According to transition-state theory on r2SCAN+rVV10, the reaction N-H* + Ru(tmm)(CO)3 → N-Ru(CO)3(tmm·H)* (Ru(tmm)(CO)3 = tricarbonyl(trimethylenemethane)ruthenium) at a full inhibitor layer of butylamine (bound by BuNH2 → C4H11N*; 1.7 per nm²), less one molecule per cell, on amorphous Si3N4 with 4.3 NH2 and 4.3 NH per nm² (1.16 nm² cell, gas at 10 Pa) (remark: not checked against measurements; a lower path may exist; from a constrained structure, not a true saddle; its edge-sharing tetrahedra may be unusually reactive; one patch of a glass that a learned potential made; the product can fall back, so it assumes a further step that takes 1 s; the slab has a lower form; the true top may be higher; with estimated vibrations) has a log₁₀ of the net reaction rate per surface site (s⁻¹) at 150 °C, side reactions ignored of -12.5, a log₁₀ of the net reaction rate per surface site (s⁻¹) at 250 °C, side reactions ignored of -12.7 and a log₁₀ of the net reaction rate per surface site (s⁻¹) at 350 °C, side reactions ignored of -12.8.

At the transition-state theory on optB88-vdW//r2SCAN+rVV10 level, the reaction Si-H* + PH2(tBu) → Si-PH(tBu)* + H2 (PH2(tBu) = (tert-butyl)phosphine) on H-terminated Si(110) (one H per top-layer Si atom) (1.25 nm² supercell, gas pressure 10 Pa) (remark: r2SCAN+rVV10 missed its lab check on sticking probabilities; with estimated vibrations) shows a log₁₀ of the net reaction rate per surface site (s⁻¹) at 150 °C, side reactions ignored of -18.4, a log₁₀ of the net reaction rate per surface site (s⁻¹) at 250 °C, side reactions ignored of -14.8, a log₁₀ of the net reaction rate per surface site (s⁻¹) at 350 °C, side reactions ignored of -12.4 and a log₁₀ of the net reaction rate per surface site (s⁻¹) at 450 °C, side reactions ignored of -10.6.

At the transition-state theory on ωB97M-V//r2SCAN+rVV10 level, the reaction O-H* + HfCpCl3 → O-Hf(C5H5)Cl2* + HCl (HfCpCl3 = trichloro(cyclopentadienyl)hafnium) at a full inhibitor layer of (dimethylamino)trimethylsilane (bound by SiMe3(NMe2) + H* → SiC3H9* + C2H7N; 2.5 per nm²), less one molecule per cell, on amorphous HfO2 film surface with an areal OH density of 6.7/nm² (1.19 nm² supercell, gas pressure 10 Pa) (remark: not checked against measurements; one patch of a glass that a learned potential made; with estimated vibrations) shows a log₁₀ of the net reaction rate per surface site (s⁻¹) at 150 °C, side reactions ignored of -3.4, a log₁₀ of the net reaction rate per surface site (s⁻¹) at 250 °C, side reactions ignored of -1.0 and a log₁₀ of the net reaction rate per surface site (s⁻¹) at 350 °C, side reactions ignored of -1.1.

At the transition-state theory on optB88-vdW//r2SCAN+rVV10 level, the reaction Hf(NMe2)4 → C8H23HfN4* + H* (by C-H scission; Hf(NMe2)4 = tetrakis(dimethylamido)hafnium) at a full inhibitor layer of (dimethylamino)dimethyl(octyl)silane (bound by SiMe2(nOct)(NMe2) → SiC12H28N* + ½ H2; 1.3 per nm²), less one molecule per cell, on bare Cu(111) surface (1.48 nm² supercell, gas pressure 10 Pa) (remark: not checked against measurements; assumes that the H is carried off; with estimated vibrations) shows a log₁₀ of the net reaction rate per surface site (s⁻¹) at 150 °C, side reactions ignored of 2.9, a log₁₀ of the net reaction rate per surface site (s⁻¹) at 250 °C, side reactions ignored of 1.5 and a log₁₀ of the net reaction rate per surface site (s⁻¹) at 350 °C, side reactions ignored of 0.4.

According to transition-state theory on r2SCAN+rVV10, the reaction O-H* + MoO2Cl2 → O-MoO2Cl* + HCl at a full inhibitor layer of CF3C2H4SH (bound by CF3C2H4SH + OH* → C3H4SF3* + H2O; 2.7 per nm²) on amorphous Al2O3 film surface with an areal OH density of 7.2/nm² (1.11 nm² supercell, gas pressure 10 Pa) (remark: not checked against measurements; an unconfirmed saddle; one patch of a glass that a learned potential made; the separated products may be too high; the slab has a lower form; with estimated vibrations) has a log₁₀ of the net reaction rate per surface site (s⁻¹) at 250 °C, side reactions ignored of -0.3, a log₁₀ of the net reaction rate per surface site (s⁻¹) at 400 °C, side reactions ignored of -0.3 and a log₁₀ of the net reaction rate per surface site (s⁻¹) at 550 °C, side reactions ignored of -0.2.

According to transition-state theory on optB88-vdW//r2SCAN+rVV10, the reaction [C4H9O3P]H* + Mo(NtBu)2(NMe2)2 → [C4H9O3P]Mo(NtBu)2(NMe2)* + HNMe2 (Mo(NtBu)2(NMe2)2 = bis(tert-butylimido)bis(dimethylamido)molybdenum) at a full inhibitor layer of butylphosphonic acid (bound by BuPO3H2 + OH* → PC4H10O3* + H2O; 3.4 per nm²), less one molecule per cell, on amorphous SiO2 film surface with an areal OH density of 4.1/nm² (1.45 nm² supercell, gas pressure 10 Pa) (remark: not checked against measurements; a chelated product may be lower; a lower path may exist; from a constrained structure, not a true saddle; one patch of a glass that a learned potential made; the slab has a lower form; the top may be a constrained point on the way into the layer; with estimated vibrations) has a log₁₀ of the net reaction rate per surface site (s⁻¹) at 150 °C, side reactions ignored of 2.3, a log₁₀ of the net reaction rate per surface site (s⁻¹) at 250 °C, side reactions ignored of 1.9 and a log₁₀ of the net reaction rate per surface site (s⁻¹) at 350 °C, side reactions ignored of 0.3.

According to transition-state theory on rev-vdW-DF2//r2SCAN+rVV10, the reaction Hf(NO3)4 → Hf(NO3)3* + NO3* on amorphous TiO2 film surface with an areal OH density of 4.1/nm² (1.46 nm² supercell, gas pressure 10 Pa) (remark: this method missed its lab check on sticking probabilities; a lower path may exist; one patch of a glass that a learned potential made; the product can fall back, so it assumes a further step that takes 1 s) has a log₁₀ of the net reaction rate per surface site (s⁻¹) at 150 °C, side reactions ignored of -1.8, a log₁₀ of the net reaction rate per surface site (s⁻¹) at 250 °C, side reactions ignored of -4.4, a log₁₀ of the net reaction rate per surface site (s⁻¹) at 350 °C, side reactions ignored of -6.3 and a log₁₀ of the net reaction rate per surface site (s⁻¹) at 450 °C, side reactions ignored of -7.7.

According to transition-state theory on rev-vdW-DF2//r2SCAN+rVV10, the reaction [C2H3O2]* + AlMe2(OiPr) → Me* + [C2H3O2]AlMe(OiPr)* (AlMe2(OiPr) = isopropoxodimethylaluminium) at a full inhibitor layer of acetic acid (bound by AcOH → C2H3O2* + ½ H2; 7.6 per nm²) on bare Ru(0001) surface (1.57 nm² supercell, gas pressure 10 Pa) (remark: not checked against measurements; the product can fall back, so it assumes a further step that takes 1 s; with estimated vibrations) has a log₁₀ of the net reaction rate per surface site (s⁻¹) at 150 °C, side reactions ignored of -14.7, a log₁₀ of the net reaction rate per surface site (s⁻¹) at 250 °C, side reactions ignored of -12.4 and a log₁₀ of the net reaction rate per surface site (s⁻¹) at 350 °C, side reactions ignored of -11.6.

At the transition-state theory on optB88-vdW//r2SCAN+rVV10 level, the reaction Ru(EtCp)2 → C14H17Ru* + H* (by C-H scission, on the surface's metal atoms; Ru(EtCp)2 = bis(ethylcyclopentadienyl)ruthenium) at a full inhibitor layer of 1,3-dimethylimidazol-2-ylidene (bound by IMe → C5H7N2* + ½ H2; 3.4 per nm²), less one molecule per cell, on bare TiN(100) (1.78 nm² cell, gas at 10 Pa) (remark: not checked against measurements; a higher saddle may lie on the way; an unconfirmed saddle; assumes that the H is carried off; other bonds change too; with estimated vibrations) shows a log₁₀ of the net reaction rate per surface site (s⁻¹) at 150 °C, side reactions ignored of -9.8, a log₁₀ of the net reaction rate per surface site (s⁻¹) at 250 °C, side reactions ignored of -8.1 and a log₁₀ of the net reaction rate per surface site (s⁻¹) at 350 °C, side reactions ignored of -7.0.

According to transition-state theory on optB88-vdW//r2SCAN+rVV10, the reaction Ru(tmm)(CO)3 → C7H5O3Ru* + H* (by C-H scission; Ru(tmm)(CO)3 = tricarbonyl(trimethylenemethane)ruthenium) at a full inhibitor layer of butanal (bound by butanal → C4H7O* + ½ H2; 4.0 per nm²), less one molecule per cell, on bare W(110) (1.48 nm² cell, gas at 10 Pa) (remark: not checked against measurements; from a constrained structure, not a true saddle; no path to this product was searched; the inhibitors move aside, over an unknown barrier; the top may be a constrained point on the way into the layer; with estimated vibrations) has a log₁₀ of the net reaction rate per surface site (s⁻¹) at 150 °C, side reactions ignored of -6.2, a log₁₀ of the net reaction rate per surface site (s⁻¹) at 250 °C, side reactions ignored of -5.8 and a log₁₀ of the net reaction rate per surface site (s⁻¹) at 350 °C, side reactions ignored of -5.4.

According to transition-state theory on r2SCAN+rVV10, the reaction Ru(EtCp)2 → C14H17Ru* + H* (by C-H scission; Ru(EtCp)2 = bis(ethylcyclopentadienyl)ruthenium) at a full inhibitor layer of acetylacetone (enol) (bound by Hacac → C5H7O2* + ½ H2; 3.3 per nm²), less one molecule per cell, on bare Mo(110) surface (1.54 nm² supercell, gas pressure 10 Pa) (remark: not checked against measurements; an unconfirmed saddle; assumes that the H is carried off; with estimated vibrations) has a log₁₀ of the net reaction rate per surface site (s⁻¹) at 150 °C, side reactions ignored of -7.6, a log₁₀ of the net reaction rate per surface site (s⁻¹) at 250 °C, side reactions ignored of -6.4 and a log₁₀ of the net reaction rate per surface site (s⁻¹) at 350 °C, side reactions ignored of -5.6.

According to transition-state theory on HSE06-D3(BJ)//r2SCAN+rVV10, the reaction [C4H10O3P]H* + Ru(EtCp)2 → [C4H10O3P]Ru(EtCp)* + EtCpH (Ru(EtCp)2 = bis(ethylcyclopentadienyl)ruthenium) at a full inhibitor layer of butylphosphonic acid (bound by BuPO3H2 + OH* → PC4H10O3* + H2O; 4.5 per nm²) on hydroxylated (-111) surface of monoclinic ZrO2, with 4.5 bridging OH groups per nm² (1.33 nm² supercell, gas pressure 10 Pa) (remark: not checked against measurements; the reference layer relaxed to a lower form; with estimated vibrations) has a log₁₀ of the net reaction rate per surface site (s⁻¹) at 150 °C, side reactions ignored of -31.7, a log₁₀ of the net reaction rate per surface site (s⁻¹) at 250 °C, side reactions ignored of -26.0 and a log₁₀ of the net reaction rate per surface site (s⁻¹) at 350 °C, side reactions ignored of -22.1.

At the transition-state theory on HSE06-D3(BJ)//r2SCAN+rVV10 level, the reaction [C4H9O3P]H* + HfCl4 → [C4H9O3P]HfCl3* + HCl at a full inhibitor layer of butylphosphonic acid (bound by BuPO3H2 + OH* → PC4H10O3* + H2O; 5.6 per nm²) on Cu native-oxide surrogate, Cu2O(100) with 5.6 bridging OH per square nanometer (1.43 nm² supercell, gas pressure 10 Pa) (remark: not checked against measurements; from a constrained structure, not a true saddle; the final products' energy is unknown; with estimated vibrations) shows a log₁₀ of the net reaction rate per surface site (s⁻¹) at 150 °C, side reactions ignored of -48.8, a log₁₀ of the net reaction rate per surface site (s⁻¹) at 250 °C, side reactions ignored of -39.5 and a log₁₀ of the net reaction rate per surface site (s⁻¹) at 350 °C, side reactions ignored of -33.2.

At the transition-state theory on optB88-vdW//r2SCAN+rVV10 level, the reaction O-H* + Hf(NMe2)4 → O-Hf(NMe2)3* + HNMe2 (Hf(NMe2)4 = tetrakis(dimethylamido)hafnium) at a full inhibitor layer of ethanol (bound by EtOH + OH* → C2H5O* + H2O; 3.4 per nm²), less one molecule per cell, on amorphous MoO3 with 4.1 OH/nm² (model of the native oxide on Mo) (1.46 nm² supercell, gas pressure 10 Pa) (remark: not checked against measurements; a structure isn't fully relaxed; from a constrained structure, not a true saddle; may be too low, as electrons probably enter the slab's coarsely sampled conduction band; one patch of a glass that a learned potential made; the true top may be higher; with estimated vibrations) shows a log₁₀ of the net reaction rate per surface site (s⁻¹) at 150 °C, side reactions ignored of 4.1, a log₁₀ of the net reaction rate per surface site (s⁻¹) at 250 °C, side reactions ignored of 4.1 and a log₁₀ of the net reaction rate per surface site (s⁻¹) at 350 °C, side reactions ignored of 4.0.

According to transition-state theory on rev-vdW-DF2//r2SCAN+rVV10, the reaction Si-H* + Ge2H6 → Si-GeH2(GeH3)* + H2 on Si0.5Ge0.5(100)-(2×1):H (1 H per dimer atom) (1.22 nm² supercell, gas pressure 10 Pa) (remark: this method missed its lab check on sticking probabilities; one random arrangement of the alloy; with estimated vibrations) has a log₁₀ of the net reaction rate per surface site (s⁻¹) at 150 °C, side reactions ignored of -18.7, a log₁₀ of the net reaction rate per surface site (s⁻¹) at 250 °C, side reactions ignored of -15.0, a log₁₀ of the net reaction rate per surface site (s⁻¹) at 350 °C, side reactions ignored of -12.4 and a log₁₀ of the net reaction rate per surface site (s⁻¹) at 450 °C, side reactions ignored of -10.6.